Computed values

According to r²SCAN+D3(BJ), C4Se6 (P2_1/c, monoclinic) (under an applied pressure of 4 GPa) has a calculated minimum direct band gap of 1.065 eV.
At the PBEsol+D3(BJ) level, MgCdHgSe3 (C222_1, orthorhombic) (remark: doubtful: this method may have relaxed the cell to another structure than the given one) shows an orientationally averaged effective hole mass (harmonic average) of 0.444 m0.
According to WC, Sc3Cu2Li (P4/mmm, tetragonal) (in the unit cell of Sc3Cu2Zn) has an average DOS within approximately ±0.2 eV of the Fermi level of 0.792 states/eV per atom.
At the r²SCAN+rVV10 level, Ni5In2 (Cccm, orthorhombic) (+3% (001) biaxial strain) shows a volume of 13.6 A^3/atom.